Simulation summary

Formula, Symmetry, Functional, Remark, Energy relative to the Pca21 structure [meV/atom]
cubic HfO2, "Fm-3m, no. 225", DFT-r2SCAN, doubtful: it includes the strain energy of another functional's geometry, 54.60